First-principles data

compound	symmetry	case	method	remark	ΔHf [eV per atom]
ZrNbMn2	I41/amd	spins ferromagnetic	BEEF-vdW	doubtful: it includes the strain energy of another functional's geometry	-0.10
PtS2O6F2	P-3	-	TM	doubtful: it includes the strain energy of another functional's geometry	-1.04
ordered SnS1.5Se0.5	P-1	-	LDA	doubtful: it includes the strain energy of another functional's geometry	-0.47
Li3GaH6	C2/m	-	vdW-DF2	doubtful: it includes the strain energy of another functional's geometry	-0.26